Computed values

CdTe (cadmium telluride), -1.5% uniaxial strain along [001] by PET-OMat-S (machine-learned potential) → energy relative to the unstrained cell 0.475 meV/atom, uniaxial stress, positive in tension -0.293 GPa